crystal, space group, case, functional, remark, result
GeTeSe, I2₁2₁2₁, -, DD-r2SCANH with spin-orbit coupling, -, minimum direct energy gap less the fundamental gap with the dielectric-dependent hybrid DD-r²SCANH 0.34 eV
lithium strontium sulfide (Li₂SrS₂), P3̄m1, (0001)-oriented surface, r2SCAN+rVV10, -, semilocal ionisation potential IP = E_vac − EV 4.74 eV; CBM depth below vacuum (semi-local functional) 1.11 eV
C2F4, P21/c, -, r2SCAN+rVV10, -, mean atomic volume 11.6 Å³/atom
ZrGa2, Cmmm, -, DFT (r2SCAN), -, mass density 7.21 g cm⁻³; decomposition energy (negative if stable) 26 meV/atom; atomization energy per atom 4.41 eV/atom; DOS at EF 0.31 per eV per atom
alpha-LiAlO2, R-3m, (10-14) surface, DFT-PBEsol, -, γ_surf 1.06 J m⁻²
copper magnesium indium telluride (CuMgInTe₃), Cm, (112)-oriented surface, r2SCAN+rVV10, -, γ_surf 0.48 J m⁻²
zinc indium tin oxide (ZnIn₂SnO₆), R3, -, DFT (r2SCAN), -, modulus of rigidity 71 GPa; tensile modulus 188 GPa
CsCl-type MgAg, -, (210)-oriented surface, DFT (r2SCAN), -, work function 3.88 eV
magnesium osmium molybdenum nitride (Mg₂₄OsMo₇N₃₂), Cm, -, r2SCANh, -, calculated energy band gap 2.02 eV
zirconium cobalt silicide (ZrCo₂Si₂), I4/mmm, "(001)-oriented surface, sites: 2", "RPA, on RPBE's structures", -, adsorption energy of CO in the random phase approximation -1.48 eV
Zr3Os3BP2, P-62m, -, DFT-PBEsol, -, magnetic moment per atom 0.00 μB per atom
LiPrSi₂O₆, C2/c, (110)-oriented surface, DFT (r2SCAN), 4f levels left out, ionisation energy 7.50 eV
ZnInGaO4, R3m, -, DFT (r2SCAN), -, magnetic moment per atom 0.00 μB per atom
Ba2Sr3CaMg2Si4O16, P3m1, -, r2SCAN+rVV10, -, magnetic moment per atom 0.00 μB per atom
rhenium technetium oxide (ReTcO), P6₃mc, -, DFT (r2SCAN), -, mean atomic volume 12.7 Å³/atom
IrPt7Si4, P-43m, -, DFT (r2SCAN), -, mean atomic volume 15.2 Å³/atom